Simulation summary

Crystal	Symmetry	Case	Functional	E_vac − EF [eV]
lanthanum rhodium germanide La2Rh3Ge	P6_3/mmc	(10-10) surface plane, thickness t = 4.9 Å	rev-vdW-DF2	3.1